First-principles data

Crystal, Theory, Remark, Result
CsCl-type PrCd(110)/cubic BAs(110) interface, r²SCAN+rVV10 with HSE06 band edges, this method failed a lab check: a barrier's change between two metals on one substrate; 4f levels left out, n-type Schottky barrier height 1.42 eV; p-type Schottky barrier height 0.334 eV
BeTe(110)/ScSi interface, r²SCAN with HSE06 band edges, this method failed a lab check: a barrier's change between two contacts on one III–V crystal; this method failed a lab check: a barrier's change between two nitrides or other such compounds on Si or Ge, n-type Schottky barrier height 1.43 eV; p-type Schottky barrier height 0.978 eV
Si0.1875Ge0.8125/Si0.3125Ge0.6875 on Ge(001), HSE06 + spin-orbit coupling, -, conduction band step from Si0.1875Ge0.8125 to Si0.3125Ge0.6875 -0.142 eV; valence band step from Si0.3125Ge0.6875 to Si0.1875Ge0.8125 0.0714 eV; theoretical band gap E_g of Si0.1875Ge0.8125 0.824 eV; theoretical band gap E_g of Si0.3125Ge0.6875 0.753 eV
M'-GdTaO4(010) with a tetragonal RbAgO(110) overlayer, r²SCAN+rVV10 with HSE06 band edges, 4f levels left out, valence band step from GdTaO4 to RbAgO 1.58 eV; conduction band step from GdTaO4 to RbAgO -1.14 eV